Simulation summary

formula & space group & system & theory & result \\
\hline
Hf$_{2}$Mo$_{3}$VC$_{6}$ & P3m1, trigonal & in the Hf$_{2}$Ta$_{3}$VC$_{6}$ lattice & BLYP & D(E) averaged from about 0.4 eV below to about 0.4 eV above E$_{F}$ 0.495 states/eV per atom \\
BaCo$_{2}$Cu & Cm, monoclinic & - & r²SCAN+rVV10 & D(E) averaged from about 0.4 eV below to about 0.4 eV above E$_{F}$ 0.783 states/eV per atom; spin polarization ratio near the Fermi energy -49.82 %; largest on-site spin moment 1.716 μB \\
Sr$_{3}$Ca$_{3}$Pt$_{3}$Ag$_{2}$Au & C2, monoclinic & (100) in-plane biaxial strain of -1.2% & rVV10 & D(E) averaged from about 0.4 eV below to about 0.4 eV above E$_{F}$ 0.412 states/eV per atom \\
La$_{4}$AgAl & P4/mmm, tetragonal & - & BEEF-vdW & D(E) averaged from about 0.4 eV below to about 0.4 eV above E$_{F}$ 1.330 states/eV per atom \\
Y2Sc & Cmcm & - & DFT (LDA) & D(E) averaged from about 0.4 eV below to about 0.4 eV above E$_{F}$ 1.649 states/eV per atom \\
Ge$_{5}$Sb$_{3}$ & Pm$\bar{3}$m, cubic & - & HSEsol & D(E) averaged from about 0.4 eV below to about 0.4 eV above E$_{F}$ 0.472 states/eV per atom; max. Γ phonon freq. (computed cell) 152.9 cm^-1 \\
Pt$_{6}$ZnGa & Cmmm, orthorhombic & - & SCAN+rVV10 & D(E) averaged from about 0.4 eV below to about 0.4 eV above E$_{F}$ 0.895 states/eV per atom \\
La2Zn2Al4SiGe & Amm2 & - & r²SCAN+SOC & D(E) averaged from about 0.4 eV below to about 0.4 eV above E$_{F}$ 0.430 states/eV per atom \\
NiPt$_{5}$Cu$_{4}$Ga$_{2}$ & C2/m, monoclinic & under 8 GPa & SOGGA & D(E) averaged from about 0.4 eV below to about 0.4 eV above E$_{F}$ 0.428 states/eV per atom \\
AlB2-type hafnium diboride & - & - & DFT (r2SCAN) & D(E) averaged from about 0.4 eV below to about 0.4 eV above E$_{F}$ 0.090 states/eV per atom; isotropically averaged Drude plasma energy 4.822 eV; free-carrier plasma energy in the ab plane 4.895 eV; c-axis unscreened plasma energy 4.672 eV; directionally averaged resistivity–mean free path product 21.81 10⁻¹⁶ Ω m²; (ρλ)_ab 21.18 10⁻¹⁶ Ω m² \\
CoPd$_{3}$Si$_{8}$ & Cmmm, orthorhombic & in the CoNi$_{3}$Si$_{8}$ lattice & r²SCAN+SOC & D(E) averaged from about 0.4 eV below to about 0.4 eV above E$_{F}$ 0.108 states/eV per atom \\
Ti$_{5}$SnIn$_{2}$O$_{2}$ & I4/mmm, tetragonal & - & r²SCAN+D3(BJ) & D(E) averaged from about 0.4 eV below to about 0.4 eV above E$_{F}$ 0.773 states/eV per atom \\
Rh$_{4}$Cu & I4/m, tetragonal & - & r²SCAN+D3(BJ) & D(E) averaged from about 0.4 eV below to about 0.4 eV above E$_{F}$ 1.193 states/eV per atom \\
SrPdMnSi2 & F222 & - & DFT-PBEsol & D(E) averaged from about 0.4 eV below to about 0.4 eV above E$_{F}$ 0.679 states/eV per atom; spin polarization ratio near the Fermi energy -3.23 %; max. Γ phonon freq. (computed cell) 329.2 cm^-1; largest on-site spin moment 2.652 μB \\
Ca$_{3}$MgCuAg & I4/mmm, tetragonal & - & DFT-PBEsol & D(E) averaged from about 0.4 eV below to about 0.4 eV above E$_{F}$ 0.725 states/eV per atom; Hill-averaged shear modulus G$_{H}$ 16.15 GPa; E$_{VRH}$ 41.88 GPa; max. Γ phonon freq. (computed cell) 204.2 cm^-1; enthalpy of mixing ΔH$_{mix}$ from the P4/mmm end members Ca$_{3}$MgAg$_{2}$ and Ca$_{3}$MgCu$_{2}$ 7.137 meV/atom; isotropic Poisson ratio (VRH) 0.297 \\
Cu5PdSn2 & I4/mmm & - & vdW-DF-cx & D(E) averaged from about 0.4 eV below to about 0.4 eV above E$_{F}$ 0.324 states/eV per atom \\